Within r2SCAN-D4//ωB97X-D3(BJ), the gas-phase dissociative electron attachment e⁻ + TiCl(NMe2)2 → TiCl(NMe2) + NMe2⁻ (remark: not checked against measurements) is found to have a thermochemical threshold energy at 0 K of 3.04 eV.
Within B2GP-PLYP-D3(BJ)//ωB97X-D3(BJ), the gas-phase dissociative electron attachment e⁻ + AlBr3(SMe2) → AlBr2(SMe2) + Br⁻ (remark: not checked against measurements) is found to have a thermochemical threshold energy at 0 K of 1.25 eV.
the gas-phase dissociative ionization e⁻ + ZrCpMe → ZrMe⁺ + Cp + 2 e⁻ was studied in PBE0-D3(BJ)//ωB97X-D3(BJ) (remark: not checked against measurements), where its thermochemical threshold energy at 0 K equals 10.70 eV.
Within B2GP-PLYP-D3(BJ)//ωB97X-D3(BJ), the gas-phase dissociative ionization e⁻ + Zr(CH2Ph)Cl3 → Zr(CH2Ph)Cl2 + Cl⁺ + 2 e⁻ (remark: not checked against measurements) is found to have a thermochemical threshold energy at 0 K of 17.73 eV.
Within PBE0-D3(BJ)//ωB97X-D3(BJ), the gas-phase dissociative electron attachment e⁻ + Br2 → Br⁻ + Br (parent molecule: bromine) (remark: not checked against measurements) is found to have a thermochemical threshold energy at 0 K of -1.29 eV.
the gas-phase electron-impact dissociative ionization SiBr2I + e⁻ → Br⁺ + SiBrI + 2e⁻ was studied in B2GP-PLYP-D3(BJ)//ωB97X-D3(BJ) (remark: not checked against measurements), where its thermochemical threshold energy at 0 K equals 13.93 eV.
the gas-phase dissociative ionization e⁻ + NiCl2(PH3) → NiCl2 + PH3⁺ + 2 e⁻ was studied in CCSD(T)//ωB97X-D3(BJ) (remark: not checked against measurements), where its thermochemical threshold energy at 0 K equals 10.61 eV.
Within ωB97M-V//ωB97X-D3(BJ), gas-phase SiCl3⁺ formation via e⁻ + Si(SiCl3)Cl2 → SiCl2 + SiCl3⁺ + 2e⁻ (remark: not checked against measurements) is found to have a thermochemical threshold energy at 0 K of 9.17 eV.
Within r2SCAN-D4//ωB97X-D3(BJ), SbBr2⁻ formation by electron attachment to gas-phase SbOBr2 with loss of a neutral oxygen atom (remark: not checked against measurements; a ground state's spin is unsure) is found to have a thermochemical threshold energy at 0 K of 1.12 eV.
the gas-phase dissociative ionization e⁻ + Zn(OiPr) → Zn + OiPr⁺ (rearranged) + 2 e⁻ was studied in PBE0-D3(BJ)//ωB97X-D3(BJ) (remark: not checked against measurements), where its thermochemical threshold energy at 0 K equals 6.86 eV.
the gas-phase dissociative ionization e⁻ + TaCl5(NCMe) → TaCl4(NCMe) + Cl⁺ + 2 e⁻ (NCMe: acetonitrile) was studied in PBE0-D3(BJ)//ωB97X-D3(BJ) (remark: not checked against measurements), where its thermochemical threshold energy at 0 K equals 16.54 eV.
Within PBE0-D3(BJ)//ωB97X-D3(BJ), the gas-phase dissociative ionization e⁻ + benzotriazole → C6H4N3 (SMILES c1ccc2c(c1)[N]N=N2) + H⁺ + 2 e⁻ is found to have a thermochemical threshold energy at 0 K of 18.05 eV.